[HSE06 hybrid DFT] diamond (C), substitutional vanadium, charge -1, spin 1, about Td symmetry, nucleus: C with 4 C at 1.53 to 1.55 Å, 4.38 Å from the atom with the most spin, mean of 12 alike: isotropic ¹³C hyperfine coupling constant = 0.64 MHz, ¹³C anisotropic hyperfine parameter b (A∥ = a + 2b) = 0.22 MHz, local spin population from Voronoi analysis = 0.000 electrons